Computed values

Q: What does DFT (r2SCAN) give for Pt2NiSn [P4/mmm]?
A: The Pt 5d projected DOS at the Fermi level (states/eV per Pt atom) is 0.22, the Ni 3d projected DOS at the Fermi level (states/eV per Ni atom) is 0.47, the Sn 5s projected DOS at the Fermi level (states/eV per Sn atom) is 0.001 and the Sn 5p projected DOS at the Fermi level (states/eV per Sn atom) is 0.060.

Q: What does r2SCAN+U+rVV10 give for Rb3TiCl6 [C2/c]?
A: The m*_DOS (electrons) is 8.7 mₑ, the effective density of states in the conduction band at 300 K is 6.4e+20 cm⁻³, the separation between the lowest conduction band and the next one of the same spin is 0.00 eV, the E_CBM(opposite spin) − E_CBM is 0.61 eV, the effective hole mass is 25 mₑ and the DOS effective mass m*_DOS (holes) is 7.9 mₑ.

Q: What does DFT (r2SCAN) give for Ir8PdZnB6 [Pmmm]?
A: The R(450 nm) is 47 %, the R(550 nm) is 45 %, the R(633 nm) is 48 % and the R(650 nm) is 49 %.

Task: estimate the r2SCAN+U result for Ba6ZnMn2Cl6F12 [P-3].
Answer: saturation magnetic polarisation Js 0.23 T

Task: estimate the DFT (r2SCAN) result for Y2AgIn8 [P4/mmm].
Answer: In 5p electron count per atom (filled states) 2.0 and In 5p-band center vs. EF (occupied states) -3.27 eV

Q: What does r2SCAN+rVV10 give for In4I4Br [C2/m]?
A: The average Bader charge of In is 0.71 e, the average Bader charge of I is -0.54 e and the average Bader charge of Br is -0.67 e.

Q: What does r2SCAN+rVV10 give for RbKCeBr6 [P-31c]?
A: The E_form is -1.86 eV/atom.

Q: What does DFT (r2SCAN) give for YSc2Ga9 [P4/mmm]?
A: The B0 is 79 GPa.

Task: estimate the DFT (r2SCAN) result for Sc3Ir2PdSn3 [P-62m].
Answer: absorptive part ε2 of the interband dielectric function averaged from 800 to 2500 nm 23

Task: estimate the r2SCAN shifted to the HSE06 gap result for KSrBP2O8 [Cc].
Answer: refractive index approximately perpendicular to (001) at a wavelength of 589 nm 1.56, refractive index at 589 nm in a direction 9° from the a axis 1.57 and real part of the refractive index for E ∥ b at 589 nm 1.58

Q: What does r2SCAN shifted to the HSE06 gap give for Tl3Sc2SbS6 [C2/m]?
A: The refractive index at 589 nm in a direction 36° from the a axis is 3.56, the index of refraction at 589 nm for light polarized 19° from the c-axis is 3.73 and the real part of the refractive index for E ∥ b at 589 nm is 3.90.

Task: estimate the DFT (r2SCAN) result for Mg2NbPt3 [P4/mmm].
Answer: resistivity–mean free path product along the worst axis 11.4 ×10⁻¹⁶ Ω m²

Task: estimate the DFT (r2SCAN) result for Yb3AuO6 [P-1].
Answer: Yb 5d electron count per atom (filled states) 1.2, barycentre of the filled part of the Yb 5d band referenced to the valence band edge Ev -3.31 eV, Yb 4f electron count per atom (filled states) 13.1, barycentre of the filled part of the Yb 4f band referenced to the valence band edge Ev -1.57 eV, Au 5d electron count per atom (filled states) 8.8 and barycentre of the filled part of the Au 5d band referenced to the valence band edge Ev -4.37 eV

Q: What does DFT (r2SCAN) give for YMg4Cu [Cmmm]?
A: The resistivity–mean free path product along the worst axis is 32.3 ×10⁻¹⁶ Ω m².

Q: What does hybrid DFT (HSE06) give for MnIrO4 [I41md]?
A: The theoretical band gap is 0.00 eV.

Task: estimate the DFT (r2SCAN) result for Ra2ZnIrO6 [Fm-3m].
Answer: net magnetization 0.00 μB per atom